Simulation summary

We ran ωB97M-V/SMD//B3LYP-D4 on the aqueous cleavage of the Sb-O bond of Sb(OH)2-OSb(OH)2 (a cluster model of the native oxide of a III-V compound of Sb) by HCl (3 additional explicit water molecules, 1 M preassociated etchant, associative pathway) (remark: this method missed its lab check) and found that its Gibbs energy barrier at 25 °C (largest rise from the reactants or any minimum reached first, even off the path) is 27.7 kJ/mol and its log10 of the Eyring rate per bond in s⁻¹ (25 °C, 1 mol/L of preassociated etchant) is 7.9.